Calculated properties

Crystal  Symmetry  Theory  Dimensionless Fröhlich electron–phonon coupling for the carrier type with the stronger coupling
PbFCl-type CaHCl  P4/nmm  PBEsol's bands and phonons, by Fröhlich's formula  9.4